| Crystal | Case | Theory | Remark | Result |
|---|---|---|---|---|
| gas-phase ligand exchange MoH2Cp2 + Al(N(CH3)2)3 → MoH(N(CH3)2)Cp2 + AlH(N(CH3)2)2 | - | transition-state theory with Eckart tunneling on PW6B95-D3(BJ)//ωB97X-D3(BJ) | not checked against measurements | log10 of the rate constant in cm³ molecule⁻¹ s⁻¹ (100 °C, high-pressure limit) -28.8; log10 of the rate constant in cm³ molecule⁻¹ s⁻¹ (200 °C, high-pressure limit) -26.2; log10 of the rate constant in cm³ molecule⁻¹ s⁻¹ (300 °C, high-pressure limit) -24.5; log10 of the rate constant in cm³ molecule⁻¹ s⁻¹ (400 °C, high-pressure limit) -23.3 |
| vapor-phase ligand-exchange reaction of Zr(N(CH3)2)4 with SiH2Cl2 to Zr(N(CH3)2)3Cl + SiH2ClN(CH3)2 | - | transition-state theory with Eckart tunneling on ωB97M-V//ωB97X-D3(BJ) | not checked against measurements; overstated, as the saddle lies below the reactants | log10 of the rate constant in cm³ molecule⁻¹ s⁻¹ (100 °C, high-pressure limit) -11.7; log10 of the rate constant in cm³ molecule⁻¹ s⁻¹ (200 °C, high-pressure limit) -12.7; log10 of the rate constant in cm³ molecule⁻¹ s⁻¹ (300 °C, high-pressure limit) -13.3; log10 of the rate constant in cm³ molecule⁻¹ s⁻¹ (400 °C, high-pressure limit) -13.7 |
| CuCl + HBr → CuHBrCl (gas phase, oxidative addition) | - | transition-state theory with Eckart tunneling on ωB97M-V//ωB97X-D3(BJ) | this method missed its lab check on rates; needs a change of spin, so may be far slower; may be far slower at low pressure; a path in another spin may be far faster | log10 of the rate constant in cm³ molecule⁻¹ s⁻¹ (100 °C, triplet path, high-pressure limit) -44.8; log10 of the rate constant in cm³ molecule⁻¹ s⁻¹ (200 °C, triplet path, high-pressure limit) -37.7; log10 of the rate constant in cm³ molecule⁻¹ s⁻¹ (300 °C, triplet path, high-pressure limit) -33.0; log10 of the rate constant in cm³ molecule⁻¹ s⁻¹ (400 °C, triplet path, high-pressure limit) -29.6 |
| gas-phase abstraction reaction between Co(acac)2 and NH2 producing Co(CH3C(O)CHC(CH2)O)(acac) plus NH3 | acac: acetylacetonate | transition-state theory with Eckart tunneling on r2SCAN-D4//ωB97X-D3(BJ) | not checked against measurements | log10 of the rate constant in cm³ molecule⁻¹ s⁻¹ (100 °C, high-pressure limit) -13.2; log10 of the rate constant in cm³ molecule⁻¹ s⁻¹ (200 °C, high-pressure limit) -13.1; log10 of the rate constant in cm³ molecule⁻¹ s⁻¹ (300 °C, high-pressure limit) -13.1; log10 of the rate constant in cm³ molecule⁻¹ s⁻¹ (400 °C, high-pressure limit) -13.0 |
| gas-phase abstraction Ti(CH3)2Cp2 + CH3 → Ti(CH2)(CH3)Cp2 + CH4 | - | transition-state theory with Eckart tunneling on r2SCAN-D4//ωB97X-D3(BJ) | not checked against measurements | log10 of the rate constant in cm³ molecule⁻¹ s⁻¹ (100 °C, high-pressure limit) -15.9; log10 of the rate constant in cm³ molecule⁻¹ s⁻¹ (200 °C, high-pressure limit) -15.4; log10 of the rate constant in cm³ molecule⁻¹ s⁻¹ (300 °C, high-pressure limit) -15.0; log10 of the rate constant in cm³ molecule⁻¹ s⁻¹ (400 °C, high-pressure limit) -14.7 |
| the gas-phase protolysis Al(CH3)2Cl + CH3CH2OH → Al(CH3CH2O)(CH3)Cl + CH4 | - | transition-state theory with Eckart tunneling on PBE0-D3(BJ)//ωB97X-D3(BJ) | the same calculation in ωB97M-V missed its lab check on rates; overstated, as the saddle lies below the reactants | log10 of the rate constant in cm³ molecule⁻¹ s⁻¹ (100 °C, high-pressure limit) -11.0; log10 of the rate constant in cm³ molecule⁻¹ s⁻¹ (200 °C, high-pressure limit) -11.9; log10 of the rate constant in cm³ molecule⁻¹ s⁻¹ (300 °C, high-pressure limit) -12.4; log10 of the rate constant in cm³ molecule⁻¹ s⁻¹ (400 °C, high-pressure limit) -12.7 |
| gas-phase abstraction Ru(MeCp)2 + CH3 → Ru(cyclo[C(CH2)CHCHCHCH])(MeCp) + CH4 | - | transition-state theory with Eckart tunneling on PBE0-D3(BJ)//ωB97X-D3(BJ) | not checked against measurements | log10 of the rate constant in cm³ molecule⁻¹ s⁻¹ (100 °C, high-pressure limit) -15.7; log10 of the rate constant in cm³ molecule⁻¹ s⁻¹ (200 °C, high-pressure limit) -15.2; log10 of the rate constant in cm³ molecule⁻¹ s⁻¹ (300 °C, high-pressure limit) -14.8; log10 of the rate constant in cm³ molecule⁻¹ s⁻¹ (400 °C, high-pressure limit) -14.5 |
| the gas-phase ligand exchange SiCl2(CH3)2 + Al(CH3)3 → SiCl(CH3)3 + Al(CH3)2Cl | - | transition-state theory with Eckart tunneling on r2SCAN-D4//ωB97X-D3(BJ) | not checked against measurements | log10 of the rate constant in cm³ molecule⁻¹ s⁻¹ (100 °C, high-pressure limit) -27.8; log10 of the rate constant in cm³ molecule⁻¹ s⁻¹ (200 °C, high-pressure limit) -25.2; log10 of the rate constant in cm³ molecule⁻¹ s⁻¹ (300 °C, high-pressure limit) -23.5; log10 of the rate constant in cm³ molecule⁻¹ s⁻¹ (400 °C, high-pressure limit) -22.2 |
| homogeneous gas reaction in which SnH(CH3)3 and SiH4 swap ligands to yield SnH2(CH3)2 and SiH3CH3 | - | transition-state theory with Eckart tunneling on r2SCAN-D4//ωB97X-D3(BJ) | not checked against measurements | log10 of the rate constant in cm³ molecule⁻¹ s⁻¹ (100 °C, high-pressure limit) -47.9; log10 of the rate constant in cm³ molecule⁻¹ s⁻¹ (200 °C, high-pressure limit) -40.5; log10 of the rate constant in cm³ molecule⁻¹ s⁻¹ (300 °C, high-pressure limit) -35.7; log10 of the rate constant in cm³ molecule⁻¹ s⁻¹ (400 °C, high-pressure limit) -32.3 |
| gas-phase silylation NbH3Cp2 + SiH4 → NbH2(SiH3)Cp2 + H2 | - | transition-state theory with Eckart tunneling on PW6B95-D3(BJ)//ωB97X-D3(BJ) | not checked against measurements; a lower saddle may exist | log10 of the rate constant in cm³ molecule⁻¹ s⁻¹ (100 °C, high-pressure limit) -40.0; log10 of the rate constant in cm³ molecule⁻¹ s⁻¹ (200 °C, high-pressure limit) -34.4; log10 of the rate constant in cm³ molecule⁻¹ s⁻¹ (300 °C, high-pressure limit) -30.7; log10 of the rate constant in cm³ molecule⁻¹ s⁻¹ (400 °C, high-pressure limit) -28.0 |
| gas-phase reaction WCl5 + Si(NH2)(OSiH3)3 → W(NHSi(OSiH3)3)Cl4 + HCl | second reactant: a molecular model of an amino group on oxide; surface modeled: silicon oxynitride | transition-state theory with Eckart tunneling on PW6B95-D3(BJ)//ωB97X-D3(BJ) | not checked against measurements; strong spin-orbit coupling is left out | log10 of the rate constant in cm³ molecule⁻¹ s⁻¹ (100 °C, high-pressure limit) -16.8; log10 of the rate constant in cm³ molecule⁻¹ s⁻¹ (200 °C, high-pressure limit) -16.8; log10 of the rate constant in cm³ molecule⁻¹ s⁻¹ (300 °C, high-pressure limit) -16.8; log10 of the rate constant in cm³ molecule⁻¹ s⁻¹ (400 °C, high-pressure limit) -16.7 |
| the gas-phase oxidative addition Pt(CH3)2 + SiHCl3 → PtH(SiCl3)(CH3)2 | - | transition-state theory with Eckart tunneling on r2SCAN-D4//ωB97X-D3(BJ) | the same calculation in ωB97M-V missed its lab check on rates; in ωB97M-V at 300 °C it's limited by collisions, so only an upper bound; overstated, as the saddle lies below the reactants; may be far slower at low pressure | log10 of the rate constant in cm³ molecule⁻¹ s⁻¹ (100 °C, high-pressure limit) -9.6; log10 of the rate constant in cm³ molecule⁻¹ s⁻¹ (200 °C, high-pressure limit) -9.6; log10 of the rate constant in cm³ molecule⁻¹ s⁻¹ (300 °C, high-pressure limit) -9.5; log10 of the rate constant in cm³ molecule⁻¹ s⁻¹ (400 °C, high-pressure limit) -9.5 |
| gas-phase ligand exchange TaH3Cp2 + SiH3N(CH3)2 → TaH2(N(CH3)2)Cp2 + SiH4 | - | transition-state theory with Eckart tunneling on r2SCAN-D4//ωB97X-D3(BJ) | not checked against measurements | log10 of the rate constant in cm³ molecule⁻¹ s⁻¹ (100 °C, high-pressure limit) -35.8; log10 of the rate constant in cm³ molecule⁻¹ s⁻¹ (200 °C, high-pressure limit) -31.8; log10 of the rate constant in cm³ molecule⁻¹ s⁻¹ (300 °C, high-pressure limit) -29.1; log10 of the rate constant in cm³ molecule⁻¹ s⁻¹ (400 °C, high-pressure limit) -27.2 |
| homogeneous gas reaction in which SnH2Cl2 and AlH3 swap ligands to yield SnH3Cl and AlH2Cl | - | transition-state theory with Eckart tunneling on r2SCAN-D4//ωB97X-D3(BJ) | not checked against measurements; part of the path wasn't followed, so the barrier may be higher; overstated, as the saddle lies below the reactants | log10 of the rate constant in cm³ molecule⁻¹ s⁻¹ (100 °C, high-pressure limit) -9.4; log10 of the rate constant in cm³ molecule⁻¹ s⁻¹ (200 °C, high-pressure limit) -9.3; log10 of the rate constant in cm³ molecule⁻¹ s⁻¹ (300 °C, high-pressure limit) -9.3; log10 of the rate constant in cm³ molecule⁻¹ s⁻¹ (400 °C, high-pressure limit) -9.4 |
| gas-phase reaction Ru(C2H5)Cp(CO) + Si(NH2)(OSiH3)3 → RuH(NHSi(OSiH3)3)(C2H5)Cp(CO) | second reactant: a molecular model of an amino group on oxide; surface modeled: silicon oxynitride | transition-state theory with Eckart tunneling on ωB97M-V//ωB97X-D3(BJ) | not checked against measurements | log10 of the rate constant in cm³ molecule⁻¹ s⁻¹ (100 °C, high-pressure limit) -26.9; log10 of the rate constant in cm³ molecule⁻¹ s⁻¹ (200 °C, high-pressure limit) -25.0; log10 of the rate constant in cm³ molecule⁻¹ s⁻¹ (300 °C, high-pressure limit) -23.7; log10 of the rate constant in cm³ molecule⁻¹ s⁻¹ (400 °C, high-pressure limit) -22.7 |
| gas-phase abstraction Rh(MeCp)(chd) + Cl → Rh(cyclo[CH2CHCHCHCHCH])(MeCp) + HCl | chd: 1,3-cyclohexadiene | transition-state theory with Eckart tunneling on PW6B95-D3(BJ)//ωB97X-D3(BJ) | not checked against measurements; in ωB97M-V at 300 °C it's limited by collisions, so only an upper bound; overstated, as the saddle lies below the reactants | log10 of the rate constant in cm³ molecule⁻¹ s⁻¹ (100 °C, high-pressure limit) -9.4; log10 of the rate constant in cm³ molecule⁻¹ s⁻¹ (200 °C, high-pressure limit) -9.4; log10 of the rate constant in cm³ molecule⁻¹ s⁻¹ (300 °C, high-pressure limit) -9.3; log10 of the rate constant in cm³ molecule⁻¹ s⁻¹ (400 °C, high-pressure limit) -9.3 |